Computed values

| crystal | space group | system | theory | result |
|---|---|---|---|---|
| B20 chromium monogermanide | - | at 9 GPa | HSE06 | calculated energy gap 0.00 eV |
| C1 Cr1 Fe2 Sn1 | P4/mmm | -2% biaxial strain in the (001) plane | r2SCAN+SOC | density of states within about 0.2 eV of the Fermi energy 0.636 states/eV per atom; highest spin moment of any atom 1.666 μ_B; largest orbital moment magnitude on any atom 0.026 μ_B |